| crystal | space group | case | method | remark | result |
|---|---|---|---|---|---|
| cubic indium oxide | - | P on the O site, charge +1, C1 symmetry, local vibrational mode: the only one, mainly a stretch of O-P | r2SCAN | its lab check passed, but had no case like this | harmonic wavenumber 745 cm^-1; harmonic frequency ω with an O atom 1.70 Å away from the defect's P labeled as ¹⁸O instead of ¹⁶O 718 cm^-1 |
| Si27C18O45H54 supercell representing low-k OSG (SiCOH) with 2 terminal methyls per 3 Si | - | one HCl molecule, site of lowest insertion energy in one supercell, nearest atom of the unperturbed glass 2.93 Å from its center, tightest contact H–O 1.85 Å | PBE0-D3(BJ) on r2SCAN+rVV10 geometries | not checked against measurements; the glass is a bond-switching model | ΔE_sol (free gas → dissolved state, negative if exothermic) -0.43 eV |
| gaseous BH2Me | - | name: methylborane | ωB97M-V//ωB97X-D3(BJ) | - | energy change of the cation on relaxation from the neutral geometry -0.95 eV |
| bare Ge(100), with buckled dimers (p(2×2)) | - | C atom (in C2H5Zn; bonded to 2 H, C and Zn) of reacted ZnEt2 (split into C2H5Zn (on Ge) and C2H5 (on Ge)), coverage 0.78 per nm² | r2SCAN ΔSCF on r2SCAN+rVV10 geometries | not checked against measurements; other products may be lower | core-level C 1s binding-energy shift (relative to C bonded to 2 H, C and Zn in gaseous ZnEt2) -1.16 eV; initial-state part of the C 1s shift (relative to C bonded to 2 H, C and Zn in gaseous ZnEt2) 0.63 eV; final-state (screening) part of the C 1s shift (relative to C bonded to 2 H, C and Zn in gaseous ZnEt2) -1.79 eV |
| cubic scandium trialuminide | #221 | titanium on the scandium sublattice at an SISF on (111), fault vector 1/3[-1-12] | RPBE on r2SCAN geometries | not checked against measurements; the reference site may not be converged | segregation energy at the site closest to the fault plane (negative = bound) 0.039 eV; ΔE_seg (most favorable site near the fault, negative = segregation favored) -0.008 eV |
| reaction Al(C2H5)(Cp)* → Al(Cp)* + C2H5* on Al-terminated Al3Ti(110) | - | - | optB88-vdW//rev-vdW-DF2 | the same calculation in rev-vdW-DF2 missed its lab check; the saddle has no imaginary mode on a rigid slab | intrinsic activation energy of the surface step, from the adsorbed reactant 0.09 eV |
| zincblende boron phosphide | - | Zr on the B site | HSE06 | less sure for a partly filled d or f shell; this method missed its lab check | (+/0) thermodynamic transition level above the valence band edge 1.65 eV; (+/0) thermodynamic transition level below the conduction band edge 0.31 eV |
| melt-quenched amorphous InGaZnO4 (quench rate 3 K/ps) | - | Ga atom (bonded to 4 O; 2.39 Å from the defect) at interstitial H (charge -1; as H on metal; nearest metals Ga at 1.7 Å, Zn at 1.9 Å, Ga at 2.4 Å, Ga at 2.6 Å and Ga at 3.2 Å) | r2SCAN | not checked against measurements; a learned potential made the glass; usually not the lowest form at this charge; without the cell's charged background, about 0.2 eV higher per unit of positive charge; with the core hole its sign may differ | initial-state Ga 1s core-level binding energy shift relative to the Ga average in the defect-free film 0.49 eV; initial-state Ga 1s core-level shift (CLS) from the same atom's binding energy in the pristine structure -0.08 eV |
| gaseous SiMeEt | - | name: ethyl(methyl)silicon | binary-encounter-Bethe (BEB) theory on Hartree-Fock orbitals with an ωB97M-V threshold | not checked against measurements | electron-impact total ionization cross section (TICS) at 10 eV 0.624 Å²; electron-impact total ionization cross section (TICS) at 12 eV 1.29 Å²; electron-impact total ionization cross section (TICS) at 15 eV 2.50 Å²; electron-impact total ionization cross section (TICS) at 20 eV 5.35 Å²; electron-impact total ionization cross section (TICS) at 30 eV 9.21 Å²; electron-impact total ionization cross section (TICS) at 50 eV 12.0 Å² |
| amorphous Si3N4 with 4.3×10¹⁴ cm⁻² NH2 and 4.3×10¹⁴ cm⁻² NH | - | H2 adsorbed on a full inhibitor layer of hexafluoroacetylacetone (enol) (bound by Hhfac + NH2* → C5HO2F6* + NH3; 1.7 per nm²), A = 1.16 nm² per cell | transition-state theory on rev-vdW-DF2//r2SCAN+rVV10 | r2SCAN+rVV10 missed its lab check on layers' densities and losses; one patch of a glass that a learned potential made; the slab has a lower form | common logarithm of k_des in s⁻¹ for the molecularly adsorbed species leaving intact at 150 °C 12.3; common logarithm of k_des in s⁻¹ for the molecularly adsorbed species leaving intact at 250 °C 12.3; common logarithm of k_des in s⁻¹ for the molecularly adsorbed species leaving intact at 350 °C 12.2; common logarithm of k_des in s⁻¹ for the molecularly adsorbed species leaving intact at 450 °C 12.2 |
| free-standing (111) slab of monoclinic (P21/c) Hf0.5Zr0.5O2 with 8 cation layers | - | Hf and Zr ordered in alternating planes, 4 × (O → 2 F) per face per 49 Å² surface cell | r2SCAN+rVV10 | not checked against measurements | mean bond length of F bound to 1 cation (at the face with the higher vacuum level) 1.89 Å; mean Bader charge of F bound to 1 cation (at the face with the higher vacuum level) -0.65 e; mean bond length of fluorine with 2 cation neighbours on the face of higher vacuum level E_vac 2.15 angstrom; average Bader charge of 2-fold cation-coordinated fluorine at the higher-vacuum-level surface -0.75 e; mean bond length of fluorine with 3 cation neighbours on the face of higher vacuum level E_vac 2.24 angstrom; average Bader charge of 3-fold cation-coordinated fluorine at the higher-vacuum-level surface -0.77 e |
| interstitial F in amorphous In-Ga-Zn oxide (In:Ga:Zn = 5:1:6) | - | at a site where it rests at charge -1 as a fluoride ion, with F bonded to Ga at 2.02 Å, In at 2.32 Å, Zn at 2.46 Å, Fermi level at the conduction band minimum, against ½F2 | r2SCAN | a learned potential made the glass; not checked against measurements; one site in one model; includes a lasting rearrangement of the glass | formation energy in charge state -1 -3.16 eV |
| CH2CHCH2* on Co/Si-terminated CoSi2(110) | - | in-plane cell area 1.21 nm² | rev-vdW-DF2 | not checked against measurements | integral formation energy per adsorbate at 0.8 nm⁻², CH4(g)/H2(g) references 2.15 eV; integral formation energy per adsorbate at 1.6 nm⁻², CH4(g)/H2(g) references 2.15 eV; integral formation energy per adsorbate at 2.5 nm⁻², CH4(g)/H2(g) references 2.22 eV; integral formation energy per adsorbate at 3.3 nm⁻², CH4(g)/H2(g) references 2.24 eV; integral formation energy per adsorbate at 4.9 nm⁻², CH4(g)/H2(g) references 2.58 eV; integral formation energy per adsorbate at 6.6 nm⁻², CH4(g)/H2(g) references 3.02 eV |
| orthorhombic hafnium oxide | #29 | oxygen divacancy, charge state -1, total spin 1/2, O sites with CN = 4 (avg. O–Hf 2.18 Å) and CN = 4 (avg. 2.18 Å), point group ≈ C1 | PBEsol on HSE06 geometries | this charge is never the stable one; the electron may be partly the host's own | spin population summed over all Hf atoms 0.71 electrons; spin population summed over all O atoms 0.29 electrons |
| Cl substituting for one Co atom at a depth of 4.3 Å in Co/Si-terminated CoSi(100) | - | - | BEEF-vdW on rescaled rev-vdW-DF2 geometries | the same calculation in rev-vdW-DF2 missed its lab check on pure metals; the clean slab may be magnetic; metastable, as a structure with a displaced host atom lies lower | energy to replace cobalt with chlorine, using ferromagnetic solid cobalt and gas-phase HCl minus ½ H2 as reservoirs 6.77 eV |
| the reaction CH3CH2CHC* → CH3CHCHC* + H* on Si-terminated tetragonal WSi2(112) | - | - | harmonic transition-state theory on r2SCAN+rVV10//rev-vdW-DF2 | the same calculation in rev-vdW-DF2 missed its lab check on barriers | 200 °C forward rate constant, log10(k/s⁻¹) 8.7; 300 °C forward rate constant, log10(k/s⁻¹) 9.5; 400 °C forward rate constant, log10(k/s⁻¹) 10.0; log10(k_rev/s⁻¹) at 300 °C, per site at unit coverages 2.1 |
| TiSi2 | Fddd | free-standing 1.07 nm thick (001) film, with a the shortest axis and c the longest, 5 atomic layers, with 5.1 O atoms/nm² adsorbed in an ordered layer on the top face | r2SCAN | this method missed its lab check on elements' work functions | average work function of the top and bottom surfaces 3.79 eV |
| aqueous cleavage of the Si-C bond of Si(OH)3-C2H5 (a cluster model of a low-k film, as made or after a plasma) by OH⁻ | - | 3 extra explicit H2O, [etchant] = 1 M, associative pathway | B3LYP-D4/C-PCM | this method missed its lab check | Gibbs free energy rise ΔG (25 °C, between the two barrier-defining points of ωB97M-V) 167.2 kJ mol⁻¹ |
| BaCu4As2 | R-3m | r2SCAN structure | PBEsol | - | (ρ₀λ)_a, constant mean free path 22.3 ×10⁻¹⁶ Ω m²; ρ₀λ product along c (constant mean free path approximation) 33.6 ×10⁻¹⁶ Ω m²; ρλ (constant λ, from direction-averaged σ) 25.1 ×10⁻¹⁶ Ω m² |
| B substituting for Si at the coincidence interface of C54 TiSi2(001) with Ta-terminated WC-type TaN(0001) | - | solute coverage of one atom per 1.38 nm², surface unit cells matched 7:19, relative rotation 4.2°, -1.2% and -1.8% strain on TaN, a < b < c setting | RPBE | the same calculation in r2SCAN missed its lab check; an idealized interface, with no sites tried inside the TaN; the conductor would break within itself first | Rice-Wang change in work of separation per solute atom, solute on the TiSi2 fracture surface (negative if embrittling) -0.60 eV |
| amorphous Al2O3 with 7.2 OH/nm² | - | reaction Si(nBu)(OH)3 → C4H11O3Si* + H* (by O-H scission; Si(nBu)(OH)3 = butyltrihydroxysilane), supercell area 1.11 nm², p_gas = 10 Pa | transition-state theory on HSE06-D3(BJ)//r2SCAN+rVV10 | r2SCAN+rVV10 missed its lab check on sticking probabilities; crowded by its periodic images; one patch of a glass that a learned potential made; the product can fall back, so it assumes a further step that takes 1 s; the slab has a lower form | log10 of the net rate per site in s⁻¹ at 150 °C, ignoring competing reactions -5.0; log10 of the net rate per site in s⁻¹ at 250 °C, ignoring competing reactions -4.0; log10 of the net rate per site in s⁻¹ at 350 °C, ignoring competing reactions -4.4; log10 of the net rate per site in s⁻¹ at 450 °C, ignoring competing reactions -6.1 |
| the reaction C2H5* → CH3CH* + H* on Si-terminated hexagonal MoSi2(10-11) | - | - | RPBE//rev-vdW-DF2 | not checked against measurements | surface reaction energy ΔE, each adsorbate in its own cell 0.03 eV |
| a-InGaZnO (In:Ga:Zn = 3:1:2) | - | Ga atom (bonded to 4 O; 3.89 Å from the defect) (the higher in coupling of 2 such) at an O vacancy holding two H (charge 0; as two H on metals; the missing O was bonded to 4 In; nearest metals In at 1.9 Å, In at 2.2 Å, In at 2.4 Å, In at 2.4 Å and Ga at 3.4 Å) | r2SCAN | such values missed their lab check; a learned potential made the glass | ⁷¹Ga quadrupole coupling constant (C_Q) 21.0 MHz; quadrupolar asymmetry 0.86 |
| gaseous Si(CF3)F | - | name: fluoro(trifluoromethyl)silicon | B2GP-PLYP-D3(BJ)//ωB97X-D3(BJ) | not checked against measurements | IP_vert 10.27 eV; adiabatic ionisation potential (AIP) 9.70 eV; vertical electron affinity 1.18 eV; anion VDE 1.54 eV |